DFT results

Q: What does hybrid DFT (HSE06) give for K2SrTeI2 [Ibam]?
A: The computed direct gap E_g^dir is 3.55 eV.

Task: estimate the DFT (r2SCAN) result for the C_i defect in Er-Ir-Pt compound Er4Ir3Pt9 [Pm-3m] (remark: 4f moments left out).
Answer: C binding energy (one added atom) 0.92 eV, relaxation volume of one C interstitial 6.5 Å³ and change in the cell's net magnetic moment due to a single carbon interstitial 0.00 Bohr magnetons

Task: estimate the DFT (r2SCAN) result for the indium niobium nitride InNbN2 [P63/mmc] (elements: metals).
Answer: formation energy E_f of the most favorable swap defect between two different elements 2.72 eV

Task: estimate the DFT (r2SCAN) result for Ir7Be4Si3 [R-3m].
Answer: volume per atom 12 Å3/atom

Q: What does DFT (r2SCAN) give for Zn2Al2Se5 [C2]?
A: The formation enthalpy is -0.9 eV per atom.

Q: What does DFT (r2SCAN) give for the zirconium cadmium boride Zr3CdB4 [P-6m2]?
A: The crystallographic density D_x is 6.67 g cm⁻³, the formation energy ΔE_cp relative to the most competing phases is 26 meV/atom, the cohesive energy per atom is 6.17 eV per atom and the N(E_F) is 0.37 per eV per atom.

Q: What does HSE06 with spin-orbit coupling give for the cesium lead sulfide Cs2PbS3 [C2/m]?
A: The difference between the direct and fundamental band gaps (HSE06+SOC) is 0.00 eV and the HSE06 band gap reduction due to spin-orbit coupling is -0.01 eV.

Q: What does DFT (r2SCAN) give for the beryllium hafnium telluride BeHfTe [P-3m1]?
A: The volume per atom is 21 Å3/atom.

Q: What does r2SCAN+rVV10 give for the Pt-Bi compound Pt2Bi5 [C2/c]?
A: The formation enthalpy is -0.2 eV per atom.

Q: What does DFT (PBEsol) give for the magnesium cobalt nickel silicide Mg2Co2NiSi [Cmcm]?
A: The formation enthalpy is -0.3 eV per atom.

Task: estimate the hybrid DFT (HSE06) result for the lanthanum molybdenum oxide La6MoO12 [R-3].
Answer: total magnetic moment per atom 0.0 Bohr magnetons per atom

Q: What does DFT (r2SCAN) give for the (010) surface of Mg3Ta4O12F2 [P21/c]?
A: The surface energy σ is 1.3 J/m2.